With r²SCAN, we obtain for a (011)-oriented BaLaAlO4 surface [P212121] an E_surf of 1.06 J m⁻². Calculations on a (011)-oriented Gd8AgGa7O24 surface [P21/m] with r²SCAN yield an E_surf of 1.35 J m⁻².